DFT results

compound & symmetry & system & functional & remark & result \\
\hline
bare (100) face of MgO & - & surface Mg atom (bonded to 4 O, and to 2 F of the adsorbate; level with the adsorbate-free surface's top heavy atom; one of 2 alike) beside reacted hexafluorobutadiene (split into C4F5 (on Mg and O) and F (on Mg)), coverage 0.71 per nm² & PBEsol ΔSCF on r2SCAN+rVV10 geometries & its lab check passed, but had no case like this; other products may be lower & core-level Mg 2p3/2 binding-energy shift (relative to the substrate's own line) 1.05 eV \\
an O vacancy near the interface of nitrided SiO2 on Si(001) & - & 0.9 Å into the Si from interface 1, at a site bonded to 2 Si & r2SCAN meta-GGA & one site in one model; one charge is only metastable; the same calculation in HSE06 missed its lab check & transition level above valence band of Si (0/-1) 2.62 eV; transition level above valence band of Si (0/-2) 1.92 eV; transition level above valence band of Si (-1/-2) 1.22 eV \\
C diffusion along the coincidence interface of Cu(111) with Mo(110) & - & matched at 10:8 surface cells, rotated by 5.3°, Mo strained by 0.3% and -1.7% & r2SCAN meta-GGA & this method missed its lab check; an idealized interface & segregation energy from its most stable site in bulk Cu (negative if bound) -1.99 eV \\
polar orthorhombic hafnia & Pca2$_1$, #29 & O self-interstitial, net spin 0 μB at charge +2 and 1 μB at charge +1, in a metastable form at charge +2 & HSE06 hybrid DFT & one charge is never the lowest (negative U); such values missed their lab check & relaxation energy (charge +1, from the geometry of charge +2) 4.35 eV \\
wurtzite GaN with Mg on 12.5% of the cation sites and Ge on 12.5% of the cation sites & - & stress-free, one quasi-random Ga36Mg6Ge6N48 cell, uniform polarization reversal through the layered hexagonal structure & r2SCAN+rVV10 & not checked against measurements & switching barrier 414.3 meV per formula unit; energy of the reversed state relative to the start, with the dopants left in place 0.0 meV per formula unit; spontaneous polarization (half the charge switched along c) 132.6 μC/cm² \\
hafnon (hafnium silicate) & - & W-for-Hf substitution & DD-RSH-CAM & spin-orbit coupling matters here, and is left out; less sure for a partly filled d or f shell & transition level above valence band (-1/-4) 7.83 eV; transition level below conduction band (-1/-4) 1.06 eV \\
c-boron arsenide & - & Si–vacancy pair moving on the B sublattice, path: the lowest for long-range travel, charge -2 & DFT (PBEsol) & not checked against measurements & migration barrier 3.40 eV; migration volume (positive if pressure raises the barrier) 2.2 Å³; slope of the migration barrier with tensile biaxial strain in the (001) plane (minimum over orientations) -99 meV/%; slope of the migration barrier with tensile biaxial strain in the (001) plane (maximum over orientations) 73 meV/%; slope of the migration barrier with tensile strain under uniaxial stress along [110] (minimum over orientations) -55 meV/%; slope of the migration barrier with tensile strain under uniaxial stress along [110] (maximum over orientations) 58 meV/% \\
transition state for the gas-phase protolysis reaction MoF$_5$I + HI → MoF$_4$I$_2$ + HF & - & singlet path & ωB97X-D3(BJ) & - & magnitude of the imaginary frequency 789 cm-1; total Hirshfeld charge on the first reactant's atoms -0.05 e \\